{"compound": "two-step thermal ALD of Rh on Rh(211), with a [RhCl(PF3)2]2 dose followed by an O3 dose", "system": "doses: 10 Pa for 2 s then 100 Pa for 10 s, with 5 s purges", "method": "a mean-field microkinetic model on RPBE//rev-vdW-DF2 (worse than guessing on published processes)", "remark": "this model missed its lab check; every site acts as a step edge in the model; saturation is unsure, as dense layers rebuild the surface; no growth of Rh, with solid RhO2 favoured; that may be false, as this functional puts deposition too far uphill; not yet steady", "net Rh GPC at 100 °C [atoms/nm²]": 0.010}